Simulation summary

DD-r²SCAN + one-dimensional multiphonon theory with HSE06 coupling run on monoclinic hafnium oxide, C interstitial (C_i), overall spin moment 0 μB when the defect charge is +4, 1 μB when it is +3, metastable arrangement when it is +3 (remark: one charge is never the lowest (negative U); from an extrapolated curve; near or past the s-wave limit, so it only shows fast capture; such values missed their lab check badly, and real capture can be far faster) finished: electron trapping cross-section at room temperature, direct multiphonon mechanism, trap charge +4 before capture = 1.7e-13 cm²